According to HSE06 on r²SCAN geometries, a Ga atom (bonded to 4 O; 3.01 Å from the defect) at an O vacancy holding one H (charge -1; as H on metal; the missing O was bonded to 2 Ga and 2 Zn; nearest metals Ga at 1.4 Å, Ga at 1.7 Å, Ga at 2.1 Å, Ga at 3.0 Å and Ga at 3.6 Å) in amorphous Ga-Zn oxide (Ga:Zn = 5:1) (remark: such values missed their lab check; a learned potential made the glass; metals trap two of the electrons, and in HSE06 such forms are almost never as stable as charge +1) has a ⁷¹Ga quadrupolar coupling constant C_Q of -12.2 MHz.

At the DFT-r2SCAN level, a Ga atom (bonded to 6 O; 2.32 Å from the defect) at an O vacancy holding two H (charge +2; as one H on metal and a hydroxyl; the missing O was bonded to 4 In; nearest metals In at 2.0 Å, In at 2.3 Å, In at 2.4 Å, In at 2.7 Å and In at 3.6 Å) in a-InGaZnO (In:Ga:Zn = 2:1:1) (remark: such values missed their lab check; a learned potential made the glass) shows a ⁷¹Ga quadrupolar coupling constant C_Q of -10.2 MHz and a ηQ of 0.51.

At the HSE06 on r²SCAN geometries level, a Ga atom (bonded to 4 O; 2.64 Å from the defect) at an O vacancy holding one H (charge +1; as H on metal; the missing O was bonded to 1 Ga and 2 Zn; nearest metals Zn at 1.7 Å, Zn at 1.8 Å, Ga at 2.6 Å, Zn at 3.1 Å and Ga at 3.2 Å) in a-InGaZnO (In:Ga:Zn = 1:1:2) (remark: such values missed their lab check; a learned potential made the glass) shows a ⁷¹Ga quadrupolar coupling constant C_Q of 22.9 MHz.

At the HSE06 on r²SCAN geometries level, a Ga atom (bonded to 4 O at 1.84 to 1.90 Å) (the lower in coupling of 2 such) in a-InGaZnO (In:Ga:Zn = 3:2:1) (melt-quench model no. 2, without defects) (remark: such values missed their lab check; a learned potential made the glass) shows a ⁷¹Ga quadrupolar coupling constant C_Q of 19.4 MHz.

At the LAK on r²SCAN geometries level, a Ga atom (bonded to 4 O at 1.84 to 1.89 Å) (the higher in coupling of 2 such) in amorphous InGaZnO4 (cooled at 270 K/ps) (defect-free, quenched sample 1) (remark: such values missed their lab check; a learned potential made the glass) shows a ⁷¹Ga quadrupolar coupling constant C_Q of 13.7 MHz.

At the LAK on r²SCAN geometries level, a Ga atom (bonded to 4 O; 2.80 Å from the defect) at interstitial H (charge -1; as a hydroxyl; nearest metals Ga at 2.4 Å, Zn at 2.5 Å, Ga at 2.8 Å, Ga at 2.9 Å and In at 3.0 Å) in amorphous In-Ga-Zn oxide (In:Ga:Zn = 4:2:3) (remark: such values missed their lab check; a learned potential made the glass; it may ionize in a larger cell; metals trap two of the electrons, and in HSE06 such forms are almost never as stable as charge +1; includes a lasting rearrangement of the glass) shows a ⁷¹Ga quadrupolar coupling constant C_Q of 12.9 MHz.

At the DFT-r2SCAN level, a Ga atom (bonded to 5 O at 1.88 to 2.12 Å) in amorphous In-Ga-O with In:Ga = 3:1 (melt-quench model no. 1, without defects) (remark: such values missed their lab check; a learned potential made the glass) shows a ⁷¹Ga quadrupolar coupling constant C_Q of -17.8 MHz and a ηQ of 0.83.

According to LAK on r²SCAN geometries, a Ga atom (bonded to 5 O at 1.86 to 2.06 Å) (the highest in coupling of 3 such) in a-InGaZnO (In:Ga:Zn = 2:2:1) (melt-quench model no. 5, without defects) (remark: such values missed their lab check; a learned potential made the glass) has a ⁷¹Ga quadrupolar coupling constant C_Q of 3.2 MHz.

At the LAK on r²SCAN geometries level, a Ga atom (bonded to 4 O; 3.15 Å from the defect) at an O vacancy (charge 0; the missing O was bonded to 1 In and 3 Ga; nearest metals In at 1.8 Å, Ga at 1.9 Å, Ga at 2.3 Å, Ga at 2.3 Å and Ga at 3.2 Å) in amorphous In-Ga-O with In:Ga = 1:2 (remark: such values missed their lab check; a learned potential made the glass) shows a ⁷¹Ga quadrupolar coupling constant C_Q of 13.0 MHz.

According to DFT-r2SCAN, a Ga atom (bonded to 4 O; to 5 O without the defect; 3.85 Å from the defect) at an O vacancy (charge +2; the missing O was bonded to 1 In, 2 Ga and 1 Zn; nearest metals Ga at 2.4 Å, Zn at 2.5 Å, In at 2.5 Å, Ga at 2.8 Å and Ga at 3.6 Å) in amorphous In-Ga-Zn oxide (In:Ga:Zn = 1:2:1) (remark: such values missed their lab check; a learned potential made the glass) has a ⁷¹Ga quadrupolar coupling constant C_Q of -15.4 MHz and a ηQ of 0.43.

At the LAK on r²SCAN geometries level, a Ga atom (bonded to 5 O; 3.55 Å from the defect) at an O vacancy (charge +2; the missing O was bonded to 4 Ga; nearest metals Ga at 2.1 Å, Ga at 2.2 Å, Ga at 2.3 Å, Ga at 2.4 Å and Ga at 3.3 Å) in Ga₂O₃ in the amorphous state (remark: such values missed their lab check; a learned potential made the glass) shows a ⁷¹Ga quadrupolar coupling constant C_Q of 9.9 MHz.

At the DFT-r2SCAN level, a Ga atom (bonded to 4 O; 3.47 Å from the defect) at an O vacancy (charge +2; the missing O was bonded to 2 In and 1 Ga; nearest metals In at 2.2 Å, In at 2.2 Å, Ga at 2.3 Å, Ga at 3.5 Å and Ga at 3.5 Å) in amorphous In-Ga-O with In:Ga = 1:1 (remark: such values missed their lab check; a learned potential made the glass) shows a ⁷¹Ga quadrupolar coupling constant C_Q of 10.0 MHz and a ηQ of 0.88.